Calculated properties

According to DD-r²SCAN, a F<sub>O</sub> center in cubic scandium oxide [Ia-3, #206] (most favourable atomic arrangement for each defect charge) (remark: not checked against measurements) has a lowest principal value of the elastic dipole (positive if it expands the crystal) (charge +1, Fermi level at the valence band top) of 0.4 eV, a middle principal value of the elastic dipole (positive if it expands the crystal) (charge +1, Fermi level at the valence band top) of 1.6 eV and a highest principal value of the elastic dipole (positive if it expands the crystal) (charge +1, Fermi level at the valence band top) of 1.8 eV. At the r2SCAN meta-GGA level, B<sub>Si</sub>-V<sub>Si</sub> in C54-titanium disilicide (in the lowest-lying minimum on its diffusion path) (remark: a rival form or path lies close; not checked against measurements) shows a lowest principal value of the elastic dipole (positive if it expands the crystal) of -6.8 eV, a middle principal value of the elastic dipole (positive if it expands the crystal) of -6.6 eV and a highest principal value of the elastic dipole (positive if it expands the crystal) of -0.4 eV. According to r2SCAN meta-GGA, a Re<sub>In</sub> center in c-indium oxide (most favourable atomic arrangement for each defect charge) (remark: the supercell may bias an open shell's anisotropy; not checked against measurements) has a lowest principal value of the elastic dipole (positive if it expands the crystal) (charge +1, Fermi level at the valence band top) of -4.1 eV, a middle principal value of the elastic dipole (positive if it expands the crystal) (charge +1, Fermi level at the valence band top) of -3.8 eV and a highest principal value of the elastic dipole (positive if it expands the crystal) (charge +1, Fermi level at the valence band top) of -3.8 eV. At the HSE06 hybrid DFT level, a Mn<sub>i</sub> center in β-silicon nitride (in the lowest-lying minimum on its diffusion path) (remark: the supercell may bias an open shell's anisotropy; not checked against measurements) shows a lowest principal value of the elastic dipole (positive if it expands the crystal) (charge 0) of 0.3 eV, a middle principal value of the elastic dipole (positive if it expands the crystal) (charge 0) of 0.3 eV and a highest principal value of the elastic dipole (positive if it expands the crystal) (charge 0) of 11.3 eV. According to DFT (PBEsol), interstitial Pt in InGaZnO4 [P2/m] (with its cations ordered, in the lowest form on its migration path) (remark: a rival form or path lies close; not checked against measurements) has a lowest principal value of the elastic dipole (positive if it expands the crystal) (charge +2, Fermi level at the valence band top) of 18.7 eV, a middle principal value of the elastic dipole (positive if it expands the crystal) (charge +2, Fermi level at the valence band top) of 23.6 eV and a highest principal value of the elastic dipole (positive if it expands the crystal) (charge +2, Fermi level at the valence band top) of 32.6 eV. At the HSE06 hybrid DFT level, a Ga<sub>Si</sub> center in alpha-quartz silica (most favourable atomic arrangement for each defect charge) (remark: the supercell may bias an open shell's anisotropy; not checked against measurements) shows a lowest principal value of the elastic dipole (positive if it expands the crystal) (charge 0) of 0.7 eV, a middle principal value of the elastic dipole (positive if it expands the crystal) (charge 0) of 1.2 eV and a highest principal value of the elastic dipole (positive if it expands the crystal) (charge 0) of 4.0 eV. At the r2SCAN meta-GGA level, N on Ge's site next to P on Ge's site in diamond-cubic Ge [Fd-3m] (in its lowest form at each charge) shows a lowest principal value of the elastic dipole (positive if it expands the crystal) (charge 0) of -17.4 eV, a middle principal value of the elastic dipole (positive if it expands the crystal) (charge 0) of -17.4 eV and a highest principal value of the elastic dipole (positive if it expands the crystal) (charge 0) of 4.8 eV. According to HSE06 hybrid DFT, a Mg<sub>Zr</sub> center in monoclinic zirconia [P2<sub>1</sub>/c, #14] (most favourable atomic arrangement for each defect charge) (remark: not checked against measurements) has a lowest principal value of the elastic dipole (positive if it expands the crystal) (charge 0) of -6.4 eV, a middle principal value of the elastic dipole (positive if it expands the crystal) (charge 0) of -3.0 eV and a highest principal value of the elastic dipole (positive if it expands the crystal) (charge 0) of 4.5 eV. At the DD-r²SCAN level, V<sub>O</sub>-V<sub>O</sub> in monoclinic hafnium oxide (most favourable atomic arrangement for each defect charge) (remark: the pair may not be bound; the supercell may bias an open shell's anisotropy; not checked against measurements) shows a lowest principal value of the elastic dipole (positive if it expands the crystal) (charge +3, Fermi level at the valence band top) of -8.5 eV, a middle principal value of the elastic dipole (positive if it expands the crystal) (charge +3, Fermi level at the valence band top) of 3.3 eV and a highest principal value of the elastic dipole (positive if it expands the crystal) (charge +3, Fermi level at the valence band top) of 5.9 eV. According to HSEsol, a vacancy of O next to a vacancy of Zr in HfZrO4 [Pc] (an ordered alloy, in its lowest form at each charge) (remark: not checked against measurements) has a lowest principal value of the elastic dipole (positive if it expands the crystal) (charge -4, Fermi level at the valence band top) of 2.9 eV, a middle principal value of the elastic dipole (positive if it expands the crystal) (charge -4, Fermi level at the valence band top) of 17.2 eV and a highest principal value of the elastic dipole (positive if it expands the crystal) (charge -4, Fermi level at the valence band top) of 18.0 eV. At the HSE06 hybrid DFT level, Hf<sub>Al</sub>-V<sub>Al</sub> in aluminum nitride (AlN) (most favourable atomic arrangement for each defect charge) (remark: not checked against measurements) shows a lowest principal value of the elastic dipole (positive if it expands the crystal) (charge 0) of 2.9 eV, a middle principal value of the elastic dipole (positive if it expands the crystal) (charge 0) of 18.9 eV and a highest principal value of the elastic dipole (positive if it expands the crystal) (charge 0) of 19.1 eV. According to HSE06 hybrid DFT, interstitial B in BN [F-43m] (in its lowest form at each charge) (remark: not checked against measurements) has a lowest principal value of the elastic dipole (positive if it expands the crystal) (charge +1, Fermi level at the valence band top) of 19.2 eV, a middle principal value of the elastic dipole (positive if it expands the crystal) (charge +1, Fermi level at the valence band top) of 19.2 eV and a highest principal value of the elastic dipole (positive if it expands the crystal) (charge +1, Fermi level at the valence band top) of 44.5 eV. At the DD-r²SCAN level, As<sub>Si</sub>-O<sub>i</sub> in 4H-silicon carbide [P6<sub>3</sub>mc, #186] (most favourable atomic arrangement for each defect charge) (remark: not checked against measurements) shows a lowest principal value of the elastic dipole (positive if it expands the crystal) (charge +1, Fermi level at the valence band top) of 6.8 eV, a middle principal value of the elastic dipole (positive if it expands the crystal) (charge +1, Fermi level at the valence band top) of 12.3 eV and a highest principal value of the elastic dipole (positive if it expands the crystal) (charge +1, Fermi level at the valence band top) of 32.6 eV. At the r2SCAN meta-GGA level, V<sub>O</sub>-V<sub>O</sub> in α-alumina [R-3c, #167] (most favourable atomic arrangement for each defect charge) (remark: the supercell may bias an open shell's anisotropy; not checked against measurements) shows a lowest principal value of the elastic dipole (positive if it expands the crystal) (charge +1, Fermi level at the valence band top) of -5.3 eV, a middle principal value of the elastic dipole (positive if it expands the crystal) (charge +1, Fermi level at the valence band top) of -1.9 eV and a highest principal value of the elastic dipole (positive if it expands the crystal) (charge +1, Fermi level at the valence band top) of 6.9 eV. According to DD-r²SCAN, a Zn<sub>Ga</sub> center in monoclinic gallium oxide (most favourable atomic arrangement for each defect charge) (remark: the supercell may bias an open shell's anisotropy; not checked against measurements) has a lowest principal value of the elastic dipole (positive if it expands the crystal) (charge +1, Fermi level at the valence band top) of 3.8 eV, a middle principal value of the elastic dipole (positive if it expands the crystal) (charge +1, Fermi level at the valence band top) of 5.5 eV and a highest principal value of the elastic dipole (positive if it expands the crystal) (charge +1, Fermi level at the valence band top) of 10.9 eV. According to HSE06 hybrid DFT, a Hf<sub>i</sub> center in silicon (Si) (most favourable atomic arrangement for each defect charge) (remark: the spin is unsure) has a lowest principal value of the elastic dipole (positive if it expands the crystal) (charge +2, Fermi level at the valence band top) of 9.4 eV, a middle principal value of the elastic dipole (positive if it expands the crystal) (charge +2, Fermi level at the valence band top) of 9.4 eV and a highest principal value of the elastic dipole (positive if it expands the crystal) (charge +2, Fermi level at the valence band top) of 11.2 eV. At the DD-r²SCAN level, F on O's site in Si2N2O [Cmc21] (in its lowest form at each charge) (remark: not checked against measurements) shows a lowest principal value of the elastic dipole (positive if it expands the crystal) (charge -1, Fermi level at the valence band top) of -10.7 eV, a middle principal value of the elastic dipole (positive if it expands the crystal) (charge -1, Fermi level at the valence band top) of -1.8 eV and a highest principal value of the elastic dipole (positive if it expands the crystal) (charge -1, Fermi level at the valence band top) of 1.6 eV. At the HSE06 hybrid DFT level, Al<sub>Ti</sub>-N<sub>O</sub> in anatase titanium dioxide (most favourable atomic arrangement for each defect charge) (remark: the pair may not be bound; not checked against measurements) shows a lowest principal value of the elastic dipole (positive if it expands the crystal) (charge -2, Fermi level at the valence band top) of -3.6 eV, a middle principal value of the elastic dipole (positive if it expands the crystal) (charge -2, Fermi level at the valence band top) of 2.0 eV and a highest principal value of the elastic dipole (positive if it expands the crystal) (charge -2, Fermi level at the valence band top) of 5.5 eV. At the r2SCAN meta-GGA level, C<sub>N</sub>-V<sub>N</sub> in titanium nitride (TiN) (in the lowest-lying minimum on its diffusion path) (remark: a rival form or path lies close; not checked against measurements) shows a lowest principal value of the elastic dipole (positive if it expands the crystal) of 1.3 eV, a middle principal value of the elastic dipole (positive if it expands the crystal) of 1.5 eV and a highest principal value of the elastic dipole (positive if it expands the crystal) of 1.5 eV. According to DFT (PBEsol), interstitial Fe in wurtzite GaN [P63mc] (in the lowest form on its migration path) (remark: the supercell may bias an open shell's anisotropy; not checked against measurements) has a lowest principal value of the elastic dipole (positive if it expands the crystal) (charge +2, Fermi level at the valence band top) of 15.5 eV, a middle principal value of the elastic dipole (positive if it expands the crystal) (charge +2, Fermi level at the valence band top) of 18.3 eV and a highest principal value of the elastic dipole (positive if it expands the crystal) (charge +2, Fermi level at the valence band top) of 18.3 eV. At the DD-r²SCAN level, N on As's site next to a vacancy of As in zinc-blende GaAs [F-43m] (in its lowest form at each charge) shows a lowest principal value of the elastic dipole (positive if it expands the crystal) (charge +1, Fermi level at the valence band top) of -24.9 eV, a middle principal value of the elastic dipole (positive if it expands the crystal) (charge +1, Fermi level at the valence band top) of -14.9 eV and a highest principal value of the elastic dipole (positive if it expands the crystal) (charge +1, Fermi level at the valence band top) of -9.7 eV. At the HSE06 hybrid DFT level, V<sub>Ge</sub>-V<sub>O</sub> in rutile germanium dioxide (most favourable atomic arrangement for each defect charge) (remark: the supercell may bias an open shell's anisotropy; not checked against measurements) shows a lowest principal value of the elastic dipole (positive if it expands the crystal) (charge -1, Fermi level at the valence band top) of -0.9 eV, a middle principal value of the elastic dipole (positive if it expands the crystal) (charge -1, Fermi level at the valence band top) of 4.3 eV and a highest principal value of the elastic dipole (positive if it expands the crystal) (charge -1, Fermi level at the valence band top) of 18.7 eV. According to HSEsol, a vacancy of Mg in MgO [Fm-3m] (in its lowest form at each charge) (remark: the supercell may bias an open shell's anisotropy; not checked against measurements) has a lowest principal value of the elastic dipole (positive if it expands the crystal) (charge -1, Fermi level at the valence band top) of 1.5 eV, a middle principal value of the elastic dipole (positive if it expands the crystal) (charge -1, Fermi level at the valence band top) of 3.2 eV and a highest principal value of the elastic dipole (positive if it expands the crystal) (charge -1, Fermi level at the valence band top) of 3.2 eV. At the DD-r²SCAN level, a Cu<sub>i</sub> center in indium phosphide (InP) (in the lowest-lying minimum on its diffusion path) (remark: the same calculation in r2SCAN missed its lab check) shows a lowest principal value of the elastic dipole (positive if it expands the crystal) (charge +1, Fermi level at the valence band top) of 3.4 eV, a middle principal value of the elastic dipole (positive if it expands the crystal) (charge +1, Fermi level at the valence band top) of 3.4 eV and a highest principal value of the elastic dipole (positive if it expands the crystal) (charge +1, Fermi level at the valence band top) of 4.6 eV.